## amorphous SiO2 with a surface OH density of 4.1 nm⁻², band of the C-C stretch of CH2 bonded to C and Si (mixed with the C-C stretch of CH3 bonded to C; rock of CH3 bonded to C; one mode per cell) at the reacting site before the step O-H* + O-Si(nPr)Cl2* → (O)2Si(nPr)Cl* + HCl (earlier: Si(nPr)Cl3 binds at O-H and loses Cl as HCl), 1.5 nm² supercell
PBEsol results
remark: not checked against measurements; one small patch, and a learned potential made the glass
absolute IR intensity A per cell (E-field perpendicular to the surface): 0.0 km/mol